[r2SCAN+rVV10] Al3(PO4)2F3·7H2O (P-1): computed bandgap = 5.93 eV
[HSE06 hybrid DFT] aluminate sodalite Cd4Al6O12S: computed bandgap = 4.36 eV
[HSE06 hybrid DFT] H14SiC4N2F6 (P-1): computed bandgap = 9.23 eV
[HSE06 hybrid DFT] C16H16Ag2F6N2O6S4 (P-1): computed bandgap = 3.92 eV